Simulation summary

r2SCAN on HSE06 geometries predicts that a sulfur dopant on an arsenic site next to a gallium-on-arsenic antisite in GaAs (charge +1, spin 1, about Cs symmetry, nucleus: As with 4 Ga at 2.45 to 2.47 Å, 4.02 Å from the atom with the most spin, mean of 2 alike) (remark: the ground state is unsure) has a quadrupole coupling eQVzz/h of ⁷⁵As of 15.7 MHz and a net spin on the atom (in its Voronoi cell) of 0.065 electrons.